Simulation summary

diamond cubic Si, Ge$_{\mathrm{Si}}$–Zn$_{\mathrm{Si}}$, charge +1, spin 3/2, about C3v symmetry, nucleus: Si with 3 Si at 2.34 Å and 1 Zn at 2.44 Å, 2.44 Å from the atom with the most spin, mean of 3 alike by HSE06 hybrid DFT (remark: the ground state is unsure; probably depends on the cell's size; sensitive to the k-mesh; the isotropic part lacks core polarization) -> isotropic HFCC of ²⁹Si -17.2 MHz, silicon-29 dipolar hyperfine coupling constant (A∥ − A$_{iso}$)/2 -10.2 MHz